Simulation summary

* La3MgAlS7 (P63), N on S's site, site 2b at 1/3 2/3 0.78: r2SCAN with HSE06 band edges (remark: further charges may be stable) number of singly occupied orbitals in the 0 charge state 1, number of singly occupied orbitals in the -1 charge state 0.00
* Li$_{4}$GeO$_{4}$(111) surface (Cmcm), top layer O, then Li and 2 Li, from the bulk band edges: HSE06 E$_{vac}$ − E$_{CBM}$ 0.9 eV
* Pd$_{2}$RhMg$_{3}$(100) surface (P4/mmm), top layer 3 Mg, then RhPd$_{2}$ and, on the other side, top layer RhPd$_{2}$, then 3 Mg: r²SCAN mean surface energy γ 1.76 J m-2, mean direction-averaged surface stress (tensile positive) 0.7 N/m
* NiAgF$_{3}$(001) surface (Cmcm), top layer a half-occupied layer of AgF, then F, from the bulk band edges: r2SCAN+U ionisation energy 7.0 eV
* MoGaF$_{6}$(01$\bar{1}$2) surface (R$\bar{3}$), top layer F, then 2 F, from the bulk band edges: r2SCAN+U ionisation energy 8.9 eV
* Sr$_{0.375}$Ba$_{0.625}$Gd$_{2}$O$_{4}$ (Pnma), substitutionally disordered alloy: r²SCAN average Sr–O nearest-neighbor distance 2.75 Å, average Ba–O nearest-neighbor distance 2.81 Å
* Ga2Si2O7 (P21/c), interstitial O, in the growth that favours it most: r2SCAN with HSE06 band edges (remark: further charges may be stable) formation energy at the VBM for charge state +2 1.18 eV, formation energy at the VBM for charge state +1 1.81 eV, formation energy at the VBM for charge state 0 3.29 eV, formation energy at the VBM for charge state -1 6.46 eV, formation energy at the VBM for charge state -2 9.47 eV
* wurtzite GaN (P6$_{3}$mc), Al$_\text{Ga}$-F$_\text{i}$ complex: HSE06 (remark: Al_Ga–F_i can rearrange into a lower defect) E(+/-) - E$_{VBM}$ 0.71 eV, E$_{CBM}$ - E(+/-) 2.49 eV